First-principles data

| Crystal | Space group | System | Theory | Remark | Result |
|---|---|---|---|---|---|
| MgTi5 | P-6m2 | (11-20) surface plane, 7.3 Å film | LDA | doubtful: it includes the strain energy of another functional's geometry | surface energy γ 1.84 J m-2 |
| FrHO | Cmc2_1 | - | HSE06 | - | compression modulus 8 GPa |
| Sn3Si6C | Imm2 | (100) surface, 7.8 Å film | LDA | doubtful: it includes the strain energy of another functional's geometry | surface energy γ 0.86 J m-2 |
| S4VW | Pmma | sheet, 2 layers | r2SCAN | - | mean density of states in a window of roughly ±0.2 eV centred on E_F 0.448 states/eV per atom |
| MnAl3 | P42/mnm | (100) surface, 9.3 Å film | HSE06 | doubtful | WF 3.83 eV |
| AuMg6Pt5 | P2/m | neutral point defect N_i, 24-atom cell | PBEsol | - | mean density of states in a window of roughly ±0.4 eV centred on E_F 0.240 states/eV per atom |
| N2VZr | P3m1 | - | MS0 | - | enthalpy of formation -1.34 eV/atom |
| manganese aluminum germanide (MnAlGe) | Pnma | neutral point defect Mn_Ge, 24-atom cell | r2SCAN | doubtful: the moment doesn't fit the electron count, so bands are partly filled on this k-mesh | cell spin magnetic moment 17.74 Bohr magnetons; max. atomic spin moment m_s 3.438 Bohr magnetons |
| Cd2Zn2S3Se | R3m | Hg substituting for Cd (site 1 of 4), 1 in 12 | r2SCAN | - | theoretical largest energy gap near the Fermi level 0.901 eV; theoretical energy separation between the highest filled and lowest empty states 0.901 eV |
| Zn2Si2P3As | C2 | Ge substituting for As, 1 in 4 | r2SCAN | - | cell spin magnetic moment 0.996 Bohr magnetons; max. atomic spin moment m_s 0.248 Bohr magnetons |
| Ag2Mg3Rh | P-3m1 | - | HISS | - | mean density of states in a window of roughly ±0.4 eV centred on E_F 0.252 states/eV per atom |
| IrNiY2 | Fm-3m | (110) surface plane, 11.9 Å film | LDA | - | mean density of states in a window of roughly ±0.2 eV centred on E_F 0.582 states/eV per atom |
| CdMg4ZnO6 | Cm | - | r2SCAN | - | mean nearest-neighbour (NN) distance of zinc for a coordination number of 4 2.013 Å; mean nearest-neighbour (NN) distance of magnesium for a coordination number of 4 1.976 Å |
| AgLiMoO4 | I-4 | - | HSE06 | - | effective mass of electrons 0.90 m_0 |
| CHf2Si | P6_3/mmc | (11-20) surface plane, 6.5 Å film | r2SCAN | doubtful | mean density of states in a window of roughly ±0.2 eV centred on E_F 0.551 states/eV per atom |
| MgPtIn | I4mm | - | MACE-MPA-0 (machine-learned potential) | - | frequency of the lowest Γ-point optical mode (negative values denote imaginary frequencies) 93.75 1/cm |
| RbSb | P21/c | (010) surface, 10.7 Å film | HSE06 | - | conduction band minimum below the vacuum level 2.85 eV |
| Ag4Pd3 | Immm | (010) surface plane, 7.9 Å film | PBEsol | - | mean density of states in a window of roughly ±0.2 eV centred on E_F 0.508 states/eV per atom |
| Ge3LaPt | I4mm | - | HSE06 | doubtful: it includes the strain energy of another functional's geometry | enthalpy of formation -0.85 eV/atom |
| Pt12Sn3Ti | P4/mmm | - | TM | - | mean density of states in a window of roughly ±0.4 eV centred on E_F 0.367 states/eV per atom |
| Rh8Al | I4/mmm | neutral Rh vacancy (next to 1 Al and 11 Rh), 27-atom cell | r2SCAN | - | mean density of states in a window of roughly ±0.4 eV centred on E_F 1.373 states/eV per atom |
| C14 Co2Ta | - | point defect Zr_Co (site 1 of 2), 1 in 24 | PBEsol | - | energy of substitution 1.03 eV |
| Al5Hf3HgNb6 | Amm2 | middle pair | HSE06 | - | mean density of states in a window of roughly ±0.4 eV centred on E_F 0.512 states/eV per atom |
| AgAu6 | P4/mmm | point defect Zn_Ag, 1 in 4 | r2SCAN | - | mean density of states in a window of roughly ±0.4 eV centred on E_F 0.244 states/eV per atom |
| B2 CuPd | Pm-3m | point defect Zr_Pd, 1 in 16 | PBEsol | - | mean density of states in a window of roughly ±0.4 eV centred on E_F 0.489 states/eV per atom |
| C2CsN5 | C2/c | point defect B_C (2-fold site), 1 in 8 | PBEsol | - | theoretical largest energy gap near the Fermi level 3.557 eV; theoretical energy separation between the highest filled and lowest empty states 0.467 eV |
| cobalt distannide (CoSn2) | - | (100) film, about 13 Å thick, with Zr for the outermost Sn | HSE12s | - | WF 3.04 eV |
| α-molybdenum diboride | P6/mmm | point defect Cl_B, 1 in 16 | TPSS | - | mean density of states in a window of roughly ±0.4 eV centred on E_F 0.405 states/eV per atom |
| B2CaH16N4 | C2/m | neutral point defect N_i, 69-atom cell | rVV10 | - | cell spin magnetic moment 1 Bohr magnetons; max. atomic spin moment m_s 0.091 Bohr magnetons |
| TaIrSi | Pnma | (001) surface, 3.6 Å film | TASK | - | mean density of states in a window of roughly ±0.2 eV centred on E_F 0.866 states/eV per atom |
| Ruddlesden–Popper O7Sr3Ti2 | I4/mmm | point defect Mo_Sr (12-fold site), 8.33% Mo | HSE06 | doubtful: two programs disagree under PBEsol | max. atomic spin moment m_s 2.795 Bohr magnetons |
| Rh4Sn3As | Pm | - | MS1 | - | mean density of states in a window of roughly ±0.4 eV centred on E_F 0.421 states/eV per atom |